DFT results

ωB97M(2)//PBE0-D3(BJ) gives the gas-phase reaction SiCl3N(C(CH3)(NCH3))(CH3) → SiCl3NHCH3 + CH3NCCH2 (remark: not checked against measurements) a reaction enthalpy at 298 K of 158.6 kJ/mol.

r2SCAN-D4//ωB97X-D3(BJ) gives the gas-phase reaction Hf(CH3)2Cp2 + Si(OH)(NH2)3 → Hf(OSi(NH2)3)(CH3)2Cp + CpH (second reactant: a molecular model of a silanol on nitride; surface modeled: silicon nitride) (remark: not checked against measurements) a reaction enthalpy at 298 K of -10.9 kJ/mol.

rev-vdW-DF2//PBE0-D3(BJ) predicts that the gas-phase reaction Ru(C2H5)Cp(CO)2 → Ru(C2H5)Cp(CO) + CO (remark: the same calculation in ωB97M-V missed its lab check) has a reaction enthalpy at 298 K of 167.4 kJ/mol.

ωB97M-V//PBE0-D3(BJ) gives the gas-phase reaction Sn(tBu)(NMe2)3 + NH3 → Sn(tBu)(NH2)(NMe2)2 + HNMe2 (remark: not checked against measurements) a reaction enthalpy at 298 K of -1.0 kJ/mol, a Gibbs energy of reaction at 298 K and 1 bar of -11 kJ/mol, a Gibbs energy of reaction at 500 K and 1 bar of -20 kJ/mol and a Gibbs energy of reaction at 700 K and 1 bar of -28 kJ/mol.

PBE0-D3(BJ)//ωB97X-D3(BJ) gives the gas-phase reaction HCl + Si(OCH3)(OSiH3)3 → Si(OH)(OSiH3)3 + CH3Cl (second reactant: a molecular model of a methoxy group; surface modeled: silica) (remark: not checked against measurements) a reaction enthalpy at 298 K of -23.9 kJ/mol.

ωB97M(2)//PBE0-D3(BJ) predicts that the gas-phase reaction As(OiPr)3 + NH3 → As(NH2)(OiPr)2 + iPrOH (remark: not checked against measurements) has a reaction enthalpy at 298 K of 34.4 kJ/mol.